Computed values

compound  space group  system  method  cell volume per atom [Å³/atom]
C$_{18}$H$_{14}$O$_{2}$Se$_{2}$  P$\bar{1}$, no. 2  at 2 GPa  r2SCAN+D3(BJ)  9.4